First-principles data

DFT (r2SCAN) predicts that the Tc-Ir-Pt-Be compound TcIr3PtBe3 (space group P4mm, No. 99) has a density of 15.85 g/cm³, a ΔE vs. competing phases of 16 meV atom⁻¹, a cohesion energy of 6.17 eV/atom and a D(E_F) of 0.34 per eV per atom.
r²SCAN+rVV10 predicts that Ba3Au2F4 (space group Cmmm) has a density of 7.21 g/cm³, a ΔE vs. competing phases of 62 meV atom⁻¹, a cohesion energy of 4.97 eV/atom and a D(E_F) of 0.06 per eV per atom.
r²SCAN+rVV10 gives boron thiophosphate (space group I222, No. 23) a density of 2.17 g/cm³ and a ΔE vs. competing phases of -23 meV atom⁻¹. Experiment gives it a density of 1.98 g/cm³ (α, orthorhombic, experimental, not X-ray).
DFT (PBE) gives Tl3SbS3 (space group R3m, No. 160) a density of 6.55 g/cm³, a ΔE vs. competing phases of 49 meV atom⁻¹ and a cohesion energy of 2.86 eV/atom.
DFT (PBEsol) gives the Th-Sc-Pb-Bi compound ThSc3PbBi3 (space group R3m, No. 160) a density of 8.94 g/cm³ and a D(E_F) of 0.26 per eV per atom.
DFT (r2SCAN) gives the thallium tin arsenide TlSnAs (space group P3m1, No. 156) a density of 7.64 g/cm³, a ΔE vs. competing phases of 13 meV atom⁻¹, a cohesion energy of 2.79 eV/atom and a D(E_F) of 0.27 per eV per atom.
DFT (r2SCAN) predicts that KTlSe (space group P213) has a density of 4.95 g/cm³ and a cohesion energy of 2.66 eV/atom.
r²SCAN+rVV10 predicts that TaCa2ON2 (space group P-3m1, No. 164) has a density of 6.83 g/cm³, a ΔE vs. competing phases of 32 meV atom⁻¹, a cohesion energy of 6.27 eV/atom and a D(E_F) of 0.21 per eV per atom.